Calculated properties

formula; symmetry; system; theory; result
DyPd2Pb; Fm-3m; -; DFT (r2SCAN); "density of electronic states g(E) within roughly 0.2 eV on either side of the Fermi level 2.178 states/eV per atom; Fermi velocity averaged over the Fermi surface 1.458 10⁵ m/s; spin polarization P close to the Fermi level -77.93 %; maximum spin magnetic moment on a single atom 4.689 Bohr magnetons"
IrCu3Al3; #160; -; DFT (r2SCAN); density of electronic states g(E) within roughly 0.2 eV on either side of the Fermi level 0.361 states/eV per atom
MoCoNi2Si5; Imm2; -; DFT (r2SCAN); density of electronic states g(E) within roughly 0.2 eV on either side of the Fermi level 0.497 states/eV per atom
V2MoZrN4; #187; -; DFT-LDA; density of electronic states g(E) within roughly 0.2 eV on either side of the Fermi level 0.613 states/eV per atom
Ta5W3; #155; -; r²SCAN+rVV10; density of electronic states g(E) within roughly 0.2 eV on either side of the Fermi level 0.988 states/eV per atom
TiPdAu6; #12; -; MGGAC; density of electronic states g(E) within roughly 0.2 eV on either side of the Fermi level 0.553 states/eV per atom
Co5GaAl4; #123; -; DFT (PBEsol); "density of electronic states g(E) within roughly 0.2 eV on either side of the Fermi level 0.502 states/eV per atom; arithmetic mean of the Voigt and Reuss shear moduli 114.8 GPa; VRH-averaged elastic modulus E 288.0 GPa; elastic stiffness constant C11 299.5 GPa; elastic stiffness constant C12 144.5 GPa; elastic stiffness constant C13 142.4 GPa"
Sc4BiTeSeS; P2/m; -; rSCAN; density of electronic states g(E) within roughly 0.2 eV on either side of the Fermi level 0.491 states/eV per atom
BaLaTi2N5; #123; -; DFT (r2SCAN); "density of electronic states g(E) within roughly 0.2 eV on either side of the Fermi level 0.587 states/eV per atom; arithmetic mean of the Voigt and Reuss shear moduli 64.43 GPa; VRH-averaged elastic modulus E 170.0 GPa; elastic stiffness constant C11 266.1 GPa; elastic stiffness constant C12 140.1 GPa; elastic stiffness constant C13 93.25 GPa"
MgLa3N; #47; -3% biaxial (010) strain at constant perpendicular cell length; r²SCAN+SOC; "density of electronic states g(E) within roughly 0.2 eV on either side of the Fermi level 0.947 states/eV per atom; total energy per atom referenced to zero strain 15.13 meV atom⁻¹; half-trace of the in-plane stress tensor (compression negative) -2.952 GPa"
Re2SiGe; #4; -; hybrid DFT (HSE06); density of electronic states g(E) within roughly 0.2 eV on either side of the Fermi level 0.485 states/eV per atom
Zr3Ga; #221; -; DFT (r2SCAN); "density of electronic states g(E) within roughly 0.2 eV on either side of the Fermi level 0.711 states/eV per atom; Fermi velocity averaged over the Fermi surface 3.624 10⁵ m/s; arithmetic mean of the Voigt and Reuss shear moduli 57.25 GPa; VRH-averaged elastic modulus E 145.3 GPa; elastic stiffness constant C11 154.7 GPa; elastic stiffness constant C12 79.55 GPa"
InCuBi2O2S2; #115; in the LiCuBi2O2S2 lattice; DFT-LDA; density of electronic states g(E) within roughly 0.2 eV on either side of the Fermi level 0.327 states/eV per atom
Nb3P2; #127; -; WC; density of electronic states g(E) within roughly 0.2 eV on either side of the Fermi level 0.677 states/eV per atom
RuB; P-6m2; +0.8% uniaxial strain along [11-20]; optB88-vdW; "density of electronic states g(E) within roughly 0.2 eV on either side of the Fermi level 0.298 states/eV per atom; Fermi velocity averaged over the Fermi surface 6.296 10⁵ m/s; total energy per atom referenced to zero strain 0.844 meV atom⁻¹; longitudinal stress in uniaxial tension (+) or compression (−) 3.247 GPa"
Pd2Pt6Si; #71; uniaxial strain ε = -0.5% along [010]; DFT (r2SCAN); "density of electronic states g(E) within roughly 0.2 eV on either side of the Fermi level 0.982 states/eV per atom; total energy per atom referenced to zero strain 0.214 meV atom⁻¹; longitudinal stress in uniaxial tension (+) or compression (−) -1.130 GPa"